Calculated properties

Crystal & Space group & Method & Volume [Å³/atom] \\
\hline
ZnHgSe$_{2}$ & No. 156 & DFT (r2SCAN) & 26.1 \\